{"formula": "a C dangling bond (backed by three C, a C on a Si site of the top layer) near the interface of SiO2 on the polar faces of 4H-SiC (model 4)", "case": "0.9 Å into the 4H-SiC from interface 1, the Si face, (0001), of 4H-SiC against SiO2, total charge 0, reaction: among the atoms of C• + NH3, a step that breaks Si-N and forms C-N", "xc": "HSE06", "remark": "one path at one site in one model; a more direct path may be much lower; not checked against measurements", "relative energy of the transition state (zero: separated neutral dangling bond and NH3 gas molecule) [eV]": 1.25}
{"formula": "a Si dangling bond (backed by three O) near the interface of SiO2 on Si(001) (model 2)", "case": "2.6 Å into the amorphous SiO2 from interface 1, total charge 0, reaction: Si• + NH3 → Si-NH2 + H", "xc": "HISS", "remark": "one path at one site in one model; the released atom ends up bonded, not free; an end point may not be fully relaxed; a higher saddle may be missing; more than one step, with one saddle converged; not checked against measurements", "relative energy of the transition state (zero: separated neutral dangling bond and NH3 gas molecule) [eV]": 0.99}